{"compound": "B8LuRh8Th", "space_group": "P-4m2", "method": "DFT-r2SCAN", "elastic shear modulus [GPa]": 98.1, "E [GPa]": 260}